We ran PET-OMAD-S (machine-learned potential) on Ag2 Au1 Pd4 (space group C2) and found that its ΔEf is -0.04 eV atom⁻¹. When a neutral vacancy on the zinc sublattice (V_Zn) in Ru1 Sn4 Zn1 (space group I4/mcm) (24-atom supercell, elemental reference states) is calculated with PET-MAD-S 1.6 (machine-learned potential), the energy of formation is -0.09 eV. We ran HSE06 on a substitutional nitrogen impurity at the sulfur site (N_S) in Pd3 S2 Sn2 (space group I213) (on 1 of 8 sublattice sites) and found that its substitutional energy is 2.50 eV. When Ni3In (space group P63/mmc) is calculated with r2SCAN+SOC, the average DOS within approximately ±0.2 eV of the Fermi level is 0.839 states/eV per atom, the largest atomic spin magnetic moment is 0.305 μ_B and the maximum absolute site-resolved orbital moment m_orb is 0.019 μ_B.